Cl adatom on Si-terminated Mo3Si(110) was studied in rev-vdW-DF2, where its shortest bond from adsorbate Cl to surface Si equals 2.25 Å and its shortest bond from adsorbate Cl to surface Mo equals 2.68 Å.